Compound, Space group, Case, Functional, d_NN(Ru–S) at q = +2 [Å], d_NN(Ru–S) at q = 0 [Å], d_NN(Ru–S) at q = -1 [Å], d_NN(Ru–S) at q = -2 [Å]
2H-molybdenum(IV) sulfide, P63/mmc, interstitial Ru, HSE06 hybrid DFT, 2.39, 2.21, 2.18, 2.17